DFT results

1. Pb2AuI7 in P-1, triclinic, conduction-band electrons: HSE06 with spin–orbit coupling thermoelectric power at 900 K and a carrier density of 1e+18 cm⁻³ -688 μV K⁻¹, thermoelectric power at 900 K and a carrier density of 1e+19 cm⁻³ -515 μV K⁻¹, thermoelectric power at 900 K and a carrier density of 1e+20 cm⁻³ -316 μV K⁻¹, thermoelectric power at 900 K and a carrier density of 1e+21 cm⁻³ -107 μV K⁻¹
2. LaInTeO6 in P312, trigonal, conduction-band electrons: r2SCAN with spin–orbit coupling thermoelectric power at 900 K and a carrier density of 1e+18 cm⁻³ -555 μV K⁻¹, thermoelectric power at 900 K and a carrier density of 1e+19 cm⁻³ -358 μV K⁻¹, thermoelectric power at 900 K and a carrier density of 1e+20 cm⁻³ -173 μV K⁻¹
3. Rb2C2O4 (rubidium oxalate) in Pbam, orthorhombic, conduction-band electrons: r2SCAN with spin–orbit coupling thermoelectric power at 900 K and a carrier density of 1e+18 cm⁻³ -708 μV K⁻¹, thermoelectric power at 900 K and a carrier density of 1e+19 cm⁻³ -510 μV K⁻¹, thermoelectric power at 900 K and a carrier density of 1e+20 cm⁻³ -315 μV K⁻¹, thermoelectric power at 900 K and a carrier density of 1e+21 cm⁻³ -137 μV K⁻¹
4. SrBiGaO4 in Cmcm, electrons: HSE06 with spin–orbit coupling thermoelectric power at 900 K and a carrier density of 1e+18 cm⁻³ -596 μV K⁻¹, thermoelectric power at 900 K and a carrier density of 1e+19 cm⁻³ -398 μV K⁻¹, thermoelectric power at 900 K and a carrier density of 1e+20 cm⁻³ -211 μV K⁻¹, thermoelectric power at 900 K and a carrier density of 1e+21 cm⁻³ -82 μV K⁻¹
5. Ba2CaB6O12 in R-3, rhombohedral, holes: HSE06 with spin–orbit coupling thermoelectric power at 900 K and a carrier density of 1e+18 cm⁻³ 783 μV K⁻¹, thermoelectric power at 900 K and a carrier density of 1e+19 cm⁻³ 585 μV K⁻¹, thermoelectric power at 900 K and a carrier density of 1e+20 cm⁻³ 386 μV K⁻¹, thermoelectric power at 900 K and a carrier density of 1e+21 cm⁻³ 184 μV K⁻¹
6. CdBeSe2 in I-42d, tetragonal, conduction-band electrons: r2SCAN with spin–orbit coupling thermoelectric power at 900 K and a carrier density of 1e+18 cm⁻³ -429 μV K⁻¹, thermoelectric power at 900 K and a carrier density of 1e+19 cm⁻³ -238 μV K⁻¹, thermoelectric power at 900 K and a carrier density of 1e+20 cm⁻³ -90 μV K⁻¹
7. Ba2MgB6O12 in R-3, rhombohedral, holes: r2SCAN with spin–orbit coupling thermoelectric power at 900 K and a carrier density of 1e+18 cm⁻³ 800 μV K⁻¹, thermoelectric power at 900 K and a carrier density of 1e+19 cm⁻³ 602 μV K⁻¹, thermoelectric power at 900 K and a carrier density of 1e+20 cm⁻³ 403 μV K⁻¹, thermoelectric power at 900 K and a carrier density of 1e+21 cm⁻³ 203 μV K⁻¹
8. maricite-type AgMgVO4, conduction-band electrons: HSE06 with spin–orbit coupling thermoelectric power at 900 K and a carrier density of 1e+18 cm⁻³ -786 μV K⁻¹, thermoelectric power at 900 K and a carrier density of 1e+19 cm⁻³ -588 μV K⁻¹, thermoelectric power at 900 K and a carrier density of 1e+20 cm⁻³ -392 μV K⁻¹, thermoelectric power at 900 K and a carrier density of 1e+21 cm⁻³ -212 μV K⁻¹
9. AgTaTeO6 in P-31c, trigonal, conduction-band electrons: HSE06 with spin–orbit coupling thermoelectric power at 900 K and a carrier density of 1e+18 cm⁻³ -654 μV K⁻¹, thermoelectric power at 900 K and a carrier density of 1e+19 cm⁻³ -456 μV K⁻¹, thermoelectric power at 900 K and a carrier density of 1e+20 cm⁻³ -259 μV K⁻¹, thermoelectric power at 900 K and a carrier density of 1e+21 cm⁻³ -75 μV K⁻¹
10. Ba2Ca2BiSbO in I4mm, holes: r2SCAN with spin–orbit coupling (remark: The undoped crystal's own electrons and holes change the coefficient by 10 μV/K or more up to 10¹⁹ per cm³ at 600 K and up to 10¹⁹ at 900 K, and the second set's often at heavier doping and lower temperature too. Those values hang on the gap, and on giving electrons and holes the same relaxation time. r2SCAN usually makes a gap too narrow. HSE06 gives these bands a gap of 0.39 eV) thermoelectric power at 900 K and a carrier density of 1e+18 cm⁻³ 16 μV K⁻¹, thermoelectric power at 900 K and a carrier density of 1e+19 cm⁻³ 165 μV K⁻¹, thermoelectric power at 900 K and a carrier density of 1e+20 cm⁻³ 131 μV K⁻¹
11. Bi4V2O11 in P-1, triclinic, holes: r2SCAN with spin–orbit coupling thermoelectric power at 900 K and a carrier density of 1e+18 cm⁻³ 780 μV K⁻¹, thermoelectric power at 900 K and a carrier density of 1e+19 cm⁻³ 582 μV K⁻¹, thermoelectric power at 900 K and a carrier density of 1e+20 cm⁻³ 384 μV K⁻¹, thermoelectric power at 900 K and a carrier density of 1e+21 cm⁻³ 188 μV K⁻¹
12. Ba5Ti2N6 in P-1, holes: HSE06 with spin–orbit coupling thermoelectric power at 900 K and a carrier density of 1e+18 cm⁻³ 778 μV K⁻¹, thermoelectric power at 900 K and a carrier density of 1e+19 cm⁻³ 580 μV K⁻¹, thermoelectric power at 900 K and a carrier density of 1e+20 cm⁻³ 381 μV K⁻¹, thermoelectric power at 900 K and a carrier density of 1e+21 cm⁻³ 181 μV K⁻¹